First-principles data

SCAN gives Mo2RhCu (P4/mmm, No. 123) a density of states within about 0.2 eV of the Fermi energy of 0.948 states/eV per atom and a ⟨vF⟩ of 3.753 10⁵ m/s. AM05+SOC gives Ti2Ag3 (C2/m, No. 12) a density of states within about 0.2 eV of the Fermi energy of 1.111 states/eV per atom, a maximum local spin moment of 0.879 μB and a maximum absolute local orbital moment of 0.007 μB. TM predicts that AuSn (P6/mmm, No. 191) (lattice parameters set to CuSn values) (remark: doubtful) has a density of states within about 0.2 eV of the Fermi energy of 0.366 states/eV per atom. BEEF-vdW predicts that ZrGa2 (Cmcm, No. 63) has a density of states within about 0.2 eV of the Fermi energy of 0.618 states/eV per atom.